isolated slab with 8 metal-atom layers built from bulk P42/nmc ZrO<sub>2</sub> in the (112) orientation, indexed with a = 3.6 Å, b = 3.6 Å, c = 5.2 Å, 1 × (3 O → 2 N) per face per 37 Å² cell
functional: r2SCAN+rVV10
remark: not checked against measurements; it may have no barrier to the lower form; only metastable
mean bond length of N bound to 4 cations (inside the film): 2.15 Å
mean Bader charge of N bound to 4 cations (inside the film): -1.65 e